We ran r²SCAN on orthorhombic CoPdGa (Pnma, #62) and found that its magnetization M is 0.00 μB per atom. We ran r2SCAN+rVV10 on monoclinic GeSe3 (P21/c, #14) and found that its magnetization M is 0.00 μB per atom. When orthorhombic Fe5Pd6Pt7 (Pmm2, #25) is calculated with r²SCAN, the magnetization M is 1.14 μB per atom. When rhombohedral HgGeTe2 (R-3m, #166) is calculated with r2SCAN+rVV10, the magnetization M is 0.00 μB per atom. We ran r²SCAN on orthorhombic InZrN (Pnma, #62) and found that its magnetization M is 0.00 μB per atom. When hexagonal ThCo4Si (P-6m2, #187) is calculated with r²SCAN (remark: the magnetic order is undecided), the magnetization M is 0.75 μB per atom. We ran r²SCAN on monoclinic Ba3Sn4Ge2 (C2/m, #12) and found that its magnetization M is 0.00 μB per atom. When monoclinic La2Sc4O9 (C2/m, #12) is calculated with r²SCAN, the magnetization M is 0.00 μB per atom. When tetragonal MnFeCo2 (P4/mmm, #123) is calculated with r²SCAN, the magnetization M is 2.27 μB per atom. When triclinic Ba2BeO3 (P-1, #2) is calculated with r²SCAN, the magnetization M is 0.00 μB per atom. When Mn4AlSnGe (P4/nmm) is calculated with r²SCAN, the magnetization M is 0.00 μB per atom. When MnScO3 (R3m) is calculated with r²SCAN (remark: the magnetic order is undecided), the magnetization M is 0.00 μB per atom.